HSE06 hybrid DFT predicts that the v_Al-Mg_Al complex in 2H-aluminium nitride (charge 0, spin 1, about Cs symmetry, nucleus: Al with 4 N at 1.87 to 1.88 Å, 5.11 Å from the atom with the most spin, mean of 2 alike) (remark: the ground state is unsure; may be spin-contaminated; the isotropic part lacks core polarization) has a ²⁷Al isotropic hyperfine coupling constant of -14.5 MHz and a ²⁷Al anisotropic hyperfine constant b (A∥ = a + 2b) of 0.68 MHz.